{"formula": "NbOI2-type TaOClI monolayer with Cl-bridged metal dimers (Cl and I alternating on the bridges)", "case": "relaxed from a polar initial structure", "xc": "PBEsol", "remark": "the same calculation in r2SCAN+rVV10 missed its lab check; it has no polar well", "metal-site polar displacement along the M–O chains [Å]": 0.000}